Q: What does HSE06//r2SCAN+rVV10 give for the removal of one surface atom as AlBr3(g) on AlN(0001), with NH2 on three in four of the top Al atoms and NH3 on the rest, after replacing 3.0 NH2 per nm² by Br (1.00 nm² cell) (remark: not checked against measurements; a rebuilt layer, which a real surface needn't reach; an upper bound; the polar slab has an unscreened field)?
A: The ΔE_rem (minimum over sites found, any ligands supplied by the surface) is 5.05 eV.

Q: What does RPBE//r2SCAN+rVV10 give for the removal of one surface atom as SnF4(g) on fluorinated (110) surface of rutile SnO2, with initial terminal and bridging F coverages of 4.7 and 4.7 nm⁻², respectively, after substituting 2 F for each of 1.6 O per nm² (1.29 nm² cell) (remark: not checked against measurements; a rebuilt layer, which a real surface needn't reach; an upper bound; sensitive to the slab's thickness)?
A: The ΔE_rem (minimum over sites found, any ligands supplied by the surface) is 0.87 eV.

Task: estimate the r2SCAN+rVV10 result for the removal of one surface atom as SiCl2(g) on Si(100)-(2×1):H (one H on each dimer atom) after adsorbing 5.1 HCl per nm² (1.18 nm² cell) (remark: not checked against measurements; a rebuilt layer, which a real surface needn't reach; an upper bound).
Answer: ΔE_rem (minimum over sites found, any ligands supplied by the surface) 1.97 eV

Q: What does RPBE//r2SCAN+rVV10 give for the removal of one surface atom as Cu(g) on clean Cu(111) surface after uptake of 9.1 N atoms/nm² (0.66 nm² cell) (remark: not checked against measurements; a rebuilt layer, which a real surface needn't reach; an upper bound; r2SCAN+rVV10's magnetism here may be an artefact)?
A: The ΔE_rem (minimum over sites found, any ligands supplied by the surface) is 3.11 eV.

Task: estimate the RPBE//r2SCAN+rVV10 result for the removal of one surface atom as SiCl4(g) on H-capped Si0.5Ge0.5(100)-(2×1) (one H per dimer atom) after uptake of 4.9 HCl per nm² (1.23 nm² cell) (remark: not checked against measurements; a rebuilt layer, which a real surface needn't reach; an upper bound; one random arrangement of the alloy).
Answer: ΔE_rem (minimum over sites found, any ligands supplied by the surface) 0.08 eV

Q: What does r2SCAN+rVV10 give for the removal of one surface atom as H2O(g) on initially bare wurtzite ZnO(10-10) slab with 4.5 adsorbed HF per nm² (1.34 nm² cell) (remark: not checked against measurements; a rebuilt layer, which a real surface needn't reach; an upper bound)?
A: The ΔE_rem (minimum over sites found, any ligands supplied by the surface) is 1.67 eV.

Q: What does RPBE//r2SCAN+rVV10 give for the removal of one surface atom as InF3(g) on (111)-oriented bixbyite In2O3 with 5.1 oxygen atoms per nm² of its clean surface exchanged for fluorine at 2 F per O (1.78 nm² cell) (remark: not checked against measurements; a rebuilt layer, which a real surface needn't reach; an upper bound)?
A: The ΔE_rem (minimum over sites found, any ligands supplied by the surface) is 3.08 eV.

Task: estimate the rev-vdW-DF2//r2SCAN+rVV10 result for the removal of one surface atom as Ru(g) on clean Ru(0001) surface after uptake of 1.3 N atoms/nm² (0.76 nm² cell) (remark: not checked against measurements; an upper bound).
Answer: ΔE_rem (minimum over sites found, any ligands supplied by the surface) 9.20 eV

Task: estimate the rev-vdW-DF2//r2SCAN+rVV10 result for the removal of one surface atom as NO(g) on initially bare cubic TaN(100), after replacing 1.3 N per nm² by O (0.77 nm² cell) (remark: not checked against measurements; a rebuilt layer, which a real surface needn't reach; an upper bound; r2SCAN+rVV10's magnetism here may be an artefact; the starting surface has a lower form).
Answer: ΔE_rem (minimum over sites found, any ligands supplied by the surface) 7.43 eV

Task: estimate the rev-vdW-DF2//r2SCAN+rVV10 result for the removal of one surface atom as H2O(g) on hydroxylated bixbyite Y2O3(111), with 3.1 bridging OH per nm², after adsorbing 3.1 HF per nm² (1.94 nm² cell) (remark: not checked against measurements; a rebuilt layer, which a real surface needn't reach; an upper bound).
Answer: ΔE_rem (minimum over sites found, any ligands supplied by the surface) 1.38 eV

Task: estimate the RPBE//r2SCAN+rVV10 result for the removal of one surface atom as Ru(g) on Br/RuAl(110) with 4.0 Br atoms nm⁻² adsorbed on the originally clean surface (1.00 nm² cell) (remark: not checked against measurements; an upper bound; r2SCAN+rVV10's magnetism here may be an artefact).
Answer: ΔE_rem (minimum over sites found, any ligands supplied by the surface) 6.47 eV

Q: What does HSE06//r2SCAN+rVV10 give for the removal of one surface atom as SiF(g) on 4H-SiC(0001), with one H on each top Si atom, after replacing 12.2 H per nm² by F (0.98 nm² cell) (remark: not checked against measurements; a rebuilt layer, which a real surface needn't reach; an upper bound; on the hexagonally stacked one of this polytype's two terraces)?
A: The ΔE_rem (minimum over sites found, any ligands supplied by the surface) is 9.46 eV.

Q: What does r2SCAN+rVV10 give for the removal of one surface atom as AgCl(g) on clean Ag(111) surface after uptake of 20.8 Cl atoms/nm² (0.86 nm² cell) (remark: not checked against measurements; a rebuilt layer, which a real surface needn't reach; an upper bound)?
A: The ΔE_rem (minimum over sites found, any ligands supplied by the surface) is 2.47 eV.

Q: What does r2SCAN+rVV10 give for the removal of one surface atom as Ni(g) on initially bare NiAl(110), after adsorbing 1.1 N per nm² (0.92 nm² cell) (remark: not checked against measurements; an upper bound)?
A: The ΔE_rem (minimum over sites found, any ligands supplied by the surface) is 5.58 eV.

Task: estimate the HSE06//r2SCAN+rVV10 result for the removal of one surface atom as ZrCl4(g) on pristine monoclinic ZrO2(-111) slab after swapping 3.0 O atoms per nm² for 2 Cl atoms each (1.33 nm² cell) (remark: not checked against measurements; an upper bound).
Answer: ΔE_rem (minimum over sites found, any ligands supplied by the surface) 4.38 eV

Q: What does HSE06//r2SCAN+rVV10 give for the removal of one surface atom as SO2(g) on 2D MoS2 (one monolayer thick) after swapping 5.7 S atoms per square nanometre for O (1.40 nm² cell) (remark: not checked against measurements; an upper bound)?
A: The ΔE_rem (minimum over sites found, any ligands supplied by the surface) is 8.20 eV.